Computed values

1. zinc-blende AlP (F-43m), interstitial H, charge -1, no free-carrier scattering, 1e20 defects/cm³: HSE06 (partly with r2SCAN force constants) + T-matrix and Boltzmann transport (remark: the same calculation in r2SCAN missed its lab check on dopants that give free carriers; the defect's scattering is probably a little low; rough, as an atom is too loosely held to be harmonic) κL reduction at 300 K 57 %, 1/κ_defective − 1/κ_pristine at 300 K 13 m K/kW
2. amorphous In-Ga-O with In:Ga = 1:5, O atom (bonded to 1 In and 3 Ga; to 1 In and 2 Ga without the defect; 2.70 Å from the defect) at an O vacancy with two H 3.9 and 4.1 Å away (charge 0; as two H on metals; the missing O was bonded to 3 Ga; the metals nearest to the vacant site are Ga at 2.1 Å, Ga at 2.1 Å, Ga at 2.8 Å, Ga at 2.9 Å and Ga at 2.9 Å): LAK on r2SCAN geometries (remark: such values missed their lab check; a learned potential made the glass; includes a lasting rearrangement of the glass) ¹⁷O quadrupolar coupling constant C_Q 1.99 MHz
3. amorphous InGaZnO4 of low density (4.75 g/cm³), Zn atom (neighbours O at 1.91, 1.94, 2.02 and 2.12 Å; nearest metal Ga at 2.81 Å; 6.9 Å from the defect) at an O vacancy holding one H (charge 0; as H on metal; the missing O was bonded to 1 Ga and 2 Zn; nearest metals Ga at 1.7 Å, Zn at 2.8 Å, Zn at 2.8 Å, In at 3.0 Å and In at 3.6 Å): LAK on r2SCAN geometries (remark: a learned potential made the glass; this form is never the stable one in HSE06) s-projected atomic spin population (PAW sphere) 0.004 electrons, p-orbital spin population in the atom's PAW sphere 0.004 electrons, atomic d spin population ρd within the PAW radius 0.004 electrons
4. beta-Ga2O3, Ti–Li complex (TiGa–LiGa), charge +2, spin 3/2, on the Ga site with 4 O at a mean 1.84 Å and the Ga site with 6 O at a mean 2.00 Å, about Cs symmetry, nucleus: Ti with 6 O at 1.88 to 2.13 Å, part of the defect, 3.65 Å from the atom with the most spin: DD-PBE0 on HSE06 geometries (remark: not checked against measurements; the ground state is unsure; the sign means little, as η is near 1) ⁴⁷Ti quadrupolar coupling constant 29.8 MHz
5. Mo (Im-3m), Al-Ti pair (Al on Mo's site and Ti on Mo's site), 108-site supercell, 2.77 Å apart, on lattice sites 2.73 Å apart, sharing no host neighbours: r2SCAN minimum Ti-Mo distance 2.72 angstrom, displacement of Ti from the ideal lattice site 0.04 angstrom
6. 4H-SiC (P63mc), P on C's site next to a vacancy of C, on the hexagonal site of C and the quasi-cubic site of C, net spin 0 μB at charge +1 and 1 μB at charge 0: HSE06 (remark: one charge is never the lowest (negative U)) (+/0) thermodynamic transition level above the valence band edge 2.29 eV, (+/0) thermodynamic transition level below the conduction band edge 0.85 eV
7. amorphous In-Ga-O with In:Ga = 3:1, O atom (bonded to 3 In and 1 Ga; 3.03 Å from the defect) at an O vacancy (charge 0; the missing O was bonded to 4 In; nearest metals In at 1.7 Å, In at 2.3 Å, In at 2.6 Å, In at 2.7 Å and Ga at 2.9 Å): HSE06 on r2SCAN geometries (remark: such values missed their lab check; a learned potential made the glass; it may ionize in a larger cell) ¹⁷O quadrupolar coupling constant C_Q 1.88 MHz
8. amorphous oxide with a metal composition of In:Ga:Zn = 1:3:6, O atom (bonded to 1 In, 1 Ga and 2 Zn at 1.97 to 2.16 Å), no defects, quench #5: r2SCAN with semicore states (remark: such values missed their lab check; a learned potential made the glass) ¹⁷O quadrupolar coupling constant C_Q 4.16 MHz
9. indium gallium arsenide InGaAs2, knocked-on indium atom, ZB with CuAu ordering, 4 As nearest neighbours, 144-atom cell, 0 K, PKA direction [-0.48 -0.73 1], 14° off the nearest-neighbour bond, straight-line miss distance 0.6 Å at the As atom 2.5 Å ahead, single run at 10.9 eV: r2SCAN molecular dynamics excess potential energy over the defect-free crystal at t = 7.85 fs 0.65 eV, excess potential energy over the defect-free crystal at t = 10.56 fs 1.26 eV, excess potential energy over the defect-free crystal at t = 16.32 fs 3.15 eV, excess potential energy over the defect-free crystal at t = 23.13 fs 4.84 eV, excess potential energy over the defect-free crystal at t = 34.17 fs 3.17 eV, excess potential energy over the defect-free crystal at t = 50.65 fs 3.09 eV
10. hydroxylated m-HfO2(-111) with terminal and bridging OH coverages of 2.3 and 2.3 nm⁻², O atom (bonded to C and Ti) of intact adsorbed Ti(OMe)4, at a coverage of 0.76/nm²: HSE06 ΔSCF on r2SCAN+rVV10 geometries (remark: its lab check passed, but had no case like this; a bond of the surface opens) O 1s binding energy (referenced to the vacuum level of the adsorbate-free surface, calibrated to one measured line) 537.49 eV, O 1s BE shift from the substrate signal 2.29 eV
11. fifth intermediate in the aqueous cleavage of the Si-N bond of Si(NH2)F2-NHSiH3 (a cluster model of silicon nitride) by water (helped by NH3), 3 further explicit waters, etchant at 1 mol/L, associative path; at this point: adduct: ωB97M-V/SMD//B3LYP-D4 WBI of the Si–N bond to the leaving group 0.44, q_IAO(central Si) 1.87 e, IAO atomic charge on the departing N atom -0.94 e
12. transition state of the gas-phase ligand exchange Ir(acac)(cod) + Al(CH3)3 → Ir(CH3)(cod) + Al(acac)(CH3)2, singlet path, step 2 of 2; acac: acetylacetonate, cod: 1,5-cyclooctadiene: ωB97X-D3(BJ) Al–O distance (bond formed in the reaction) 1.88 angstrom, MBO(Al–O) for the bond formed during the reaction 0.77
13. (0001) slab in vacuum with 7 cation layers cleaved from bulk wurtzite AlN (space group P6_3mc), p(2×2), +P face capped with 3 OH⁻ and −P face with 3 H⁺, 1 Ga on Al sites per 33 Å², dopants in the top cation layer of the +P face: r2SCAN on r2SCAN+rVV10 geometries (remark: the same calculation in r2SCAN+rVV10 missed its lab check) Ga segregation energy from the middle of the slab, negative values favourable 0.032 eV per Ga
14. gaseous MoO2Cl2(thf), name: dichlorodioxo(tetrahydrofuran)molybdenum: binary-encounter-Bethe (BEB) theory on Hartree-Fock orbitals with an ωB97M-V threshold (remark: not checked against measurements) total EI cross section (12 eV) 0.119 Å², total EI cross section (15 eV) 1.48 Å², total EI cross section (20 eV) 5.94 Å², total EI cross section (30 eV) 13.3 Å², total EI cross section (50 eV) 20.1 Å², total EI cross section (70 eV) 22.1 Å²
15. amorphous Ga-Zn-O with Ga:Zn = 1:2, O atom (bonded to 4 Zn at 1.92 to 2.16 Å), no defects, quench #3: LAK on r2SCAN geometries (remark: such values missed their lab check; a learned potential made the glass) ¹⁷O quadrupolar coupling constant C_Q -1.37 MHz
16. SiO2/4H-SiC(11-20) interface, C atom (bonded to 1 H at 1.10 Å and 3 Si at 1.85 to 1.88 Å; bonded to the added H; 2.2 Å into the 4H-SiC from the interface) at a Si vacancy with added 2 H (charge -2; 2.2 Å into the 4H-SiC from the interface) in a stack: HSE06 ΔSCF (remark: atoms' shifts narrowly missed their lab check; one small model of the interface) shift in the carbon 1s core-electron binding energy from its mean inside the pristine 4H-SiC -1.10 eV
17. hydroxylated α-cristobalite SiO2(101) (single silanols, 4.9 OH/nm²), band of the antisymmetric N-C stretch of CH2 bonded to C and N (mixed with the rock of CH3 bonded to C; 3 modes per cell) at the reacting site after the step O-H* + Hf(NEt2)4 → O-Hf(NEt2)3* + HNEt2, supercell cross-section 1.6 nm²: r2SCAN+rVV10 (remark: the product may have lower forms) average length of the bonds undergoing the stretching vibration 1.462 angstrom, longitudinal Cartesian force constant between the bonded atoms 17.8 eV/Å², relative contribution of the named vibration to the band 58 %
18. the reaction H2O2* → 2 OH* on Rh(111) precovered with 1.9 (Cp) per nm², 1.57 nm² cell: rev-vdW-DF2 stretched O–O distance of the dissociating bond in the transition state 1.62 angstrom, rigid-slab imaginary frequency at the first-order saddle point, given as a positive number 325 cm^-1, q_ads(TS), net Bader charge -0.21 e, zero-point energy correction to the forward activation energy -0.03 eV
19. dissociation step *AlH(CH3)F → *AlHF + *CH3 on the (110) facet of RuAl terminated by both Al and Ru: r2SCAN+rVV10//rev-vdW-DF2 (remark: this method puts whole depositions too far uphill; the slab's lower magnetic state isn't used) reaction energy E_rxn, non-interacting separate adsorbates -0.33 eV
20. metathesis reaction WH3Cl3 + SiH4 → WH4Cl2 + SiH3Cl in the gas phase: ωB97M-V//ωB97X-D3(BJ) Eckart tunneling correction factor for the highest transition state at 100 °C 1, Eckart tunneling correction factor for the highest transition state at 200 °C 1, Eckart tunneling correction factor for the highest transition state at 300 °C 1, Eckart tunneling correction factor for the highest transition state at 400 °C 1
21. adlayer of Cp on Al/Cu-terminated η2-CuAl(001) (axes b < c < a), cell cross-section 1.48 nm^2: rev-vdW-DF2 work function at a coverage of 4.7 per nm² 4.55 eV, Δq_Bader per adsorbate (mean, negative for electron gain) at 4.7 nm⁻² -0.67 e
22. orthorhombic titanium silicide TiSi (No. 62), Pt diffusing by the vacancy mechanism, Si-site substitution plus Si vacancy, b < c < a cell convention: optB86b-vdW on r2SCAN geometries (remark: not checked against measurements; an upper bound; activation energies built on it missed their lab check) migration energy along [010] 2.97 eV, upper-bound activation energy for migration in three dimensions 3.01 eV, highest saddle-point energy for solute jumps, relative to the most stable solute–vacancy pair 0.62 eV
23. α-quartz GeO2 (No. 152), vacancy–Hf complex (VO–HfGe), charge +2, atom: O with 1 Ge at 1.74 Å and 1 Hf at 1.97 Å, 1.9 Å from the defect: r2SCAN ΔSCF (remark: such values missed their lab check) O 1s core-level shift relative to the perfect crystal 0.24 eV, initial-state term of ΔEB(O 1s) (defective minus perfect crystal) 0.43 eV, core-hole screening component of the oxygen 1s XPS chemical shift vs. the defect-free crystal -0.19 eV
24. aqueous cleavage of the Si-O bond of SiF-O at a corner of the cage Si4O6, whose other corners bear H (a cluster model of SiO2) by water (helped by H3PO4), associative pathway, 3 additional explicit waters, etchant concentration 1 mol/L: PBE0-D3(BJ)/SMD//B3LYP-D4 (remark: this method missed its lab check) free energy of the product complex with respect to the isolated reactants at 25 °C -71.9 kJ/mol